Calculated properties

We ran r2SCAN on r2SCAN+rVV10 geometries on the adsorbed product of the step O-Hf(C5H5)(NMe2)2* + H2S → O-Hf(C5H5)(NMe2)(SH)* + HNMe2 (earlier: HfCp(NMe2)3 binds at O-H and loses NMe2 as HNMe2) on hydroxylated α-cristobalite SiO2(101) (single silanols, 4.9 OH/nm²) (at a coverage of 0.61/nm²) (remark: the product may have lower forms) and found that its shift of the vacuum level by the adsorbate (relative to the adsorbate-free surface) is -0.43 eV.